Calculated properties

crystal & case & method & remark & Gibbs energy of the second transition state relative to the separated reactants (2 H transfers, 25 °C) [kJ/mol] \\
\hline
the aqueous cleavage of the Si-Si bond of Si(BH3⁻)(SiH3)(OH)-SiH3 (a cluster model of silicon with boron) by HF & 3 further explicit waters, etchant at 1 mol/L, direct path with no adduct & ωB97M-V/C-PCM//B3LYP-D4 & this method missed its lab check; in ωB97M-V/SMD it lies below a neighboring minimum, so is no barrier from that side & 59.4 \\